First-principles data

Formula & System & Method & Remark & Result \\
\hline
a-In–Ga–Zn–O with cation ratio In:Ga:Zn = 3:2:1 & In atom (bonded to 5 O at 2.09 to 2.23 Å), pristine structure from quench run 1 & r²SCAN & such values missed their lab check, which had only other elements; a learned potential made the glass & quadrupole coupling C_Q of ¹¹⁵In 285 MHz; field-gradient asymmetry η 0.19 \\
a-InZnO (In:Zn = 5:1) & In atom (bonded to 4 O; 3.88 Å from the defect) at an O vacancy holding two H (charge +2; as one H on metal and a hydroxyl; the missing O was bonded to 4 In and 1 Zn; nearest metals Zn at 2.0 Å, In at 2.3 Å, In at 2.6 Å, In at 2.7 Å and In at 2.8 Å) & r²SCAN & such values missed their lab check, which had only other elements; a learned potential made the glass & quadrupole coupling C_Q of ¹¹⁵In 319 MHz; field-gradient asymmetry η 0.88 \\
a-In–Ga–Zn–O with cation ratio In:Ga:Zn = 4:2:3 & In atom (bonded to 6 O; 2.53 Å from the defect) at interstitial H (charge -1; as a hydroxyl; nearest metals Zn at 2.5 Å, In at 2.5 Å, In at 2.5 Å, In at 2.7 Å and Zn at 2.9 Å) & HSE06 on r2SCAN geometries & such values missed their lab check, which had only other elements; a learned potential made the glass; it may ionize in a larger cell; metals trap two of the electrons, and in HSE06 such forms are almost never as stable as charge +1 & quadrupole coupling C_Q of ¹¹⁵In -97 MHz \\
a-In–Ga–Zn–O with cation ratio In:Ga:Zn = 4:1:1 & In atom (bonded to 5 O; 3.88 Å from the defect) at interstitial H (charge -1; as a hydroxyl; nearest metals In at 2.4 Å, In at 2.4 Å, In at 2.5 Å, In at 2.9 Å and Ga at 3.0 Å) & LAK on r2SCAN geometries & such values missed their lab check, which had only other elements; a learned potential made the glass; metals trap two of the electrons, and in HSE06 such forms are almost never as stable as charge +1; includes a lasting rearrangement of the glass & quadrupole coupling C_Q of ¹¹⁵In 132 MHz \\